DFT results

* Mn diffusion in the fcc Cu matrix, away from grain boundaries: r²SCAN (remark: this method missed its lab check) ΔE_sub of Mn relative to the most stable Mn state there 0.00 eV, substitutional manganese–copper vacancy pair energy relative to the most stable manganese state there 1.13 eV